PBEsol gives Hf2Fe3Si (P63/mmc) a bulk modulus B of 198 GPa.
r2SCAN+rVV10 gives Rb2SrF4 (Pbam) a bulk modulus B of 34 GPa.
r2SCAN+rVV10 predicts that Cu2BeGeSe4 (I-4) has a bulk modulus B of 75 GPa.
r2SCAN+rVV10 gives Nb3F7 (Cmce) a bulk modulus B of 45 GPa.
r2SCAN gives SrCa2(O2)3 (C2/c) a bulk modulus B of 89 GPa.
r2SCAN+rVV10 gives ordered PtSnTe0.75S0.25 (R3) a bulk modulus B of 114 GPa.
r2SCAN+rVV10 gives wurtzite-derived Mg2SbN3 (Cmc21) a bulk modulus B of 127 GPa.
r2SCAN gives Lu12Zr11PO41N (P1) a bulk modulus B of 118 GPa.
r2SCAN gives Ta4WGeB2 (I4/mcm) a bulk modulus B of 266 GPa.
r2SCAN predicts that HgW4S8 (R-3m) has a bulk modulus B of 42 GPa.
r2SCAN predicts that Lu2MoO6 (C2/c) has a bulk modulus B of 138 GPa.
r2SCAN gives Lu15In4HfN20 (R3m) a bulk modulus B of 191 GPa.
r2SCAN+D4 predicts that AlZrTe3Cl (P-3m1) has a bulk modulus B of 20 GPa.
r2SCAN predicts that Hf4NbC4N (C2/m) has a bulk modulus B of 266 GPa.
r2SCAN gives Sr8Ca7PdO16 (Cmcm) a bulk modulus B of 98 GPa.
r2SCAN predicts that Sm2O2(CO3) (C2/c) has a bulk modulus B of 137 GPa.
r2SCAN+rVV10 gives D019 WIr3 (P63/mmc) a bulk modulus B of 393 GPa.
r2SCAN+rVV10 predicts that K4PtIn2 (P-3m1) has a bulk modulus B of 9 GPa.
r2SCAN predicts that K4TlVMo2O12 (P-1) has a bulk modulus B of 28 GPa.
r2SCAN+rVV10 predicts that Al5As3S3 (P21) has a bulk modulus B of 53 GPa.
r2SCAN gives Mn17Ge3As4 (P4mm) a bulk modulus B of 60 GPa.
r2SCAN gives Zr5Sn4 (P63/mcm) a bulk modulus B of 111 GPa.
r2SCAN gives CrNi14Si (Pmmm) a bulk modulus B of 203 GPa.
r2SCAN gives TiFe5Si2 (P4/mmm) a bulk modulus B of 252 GPa.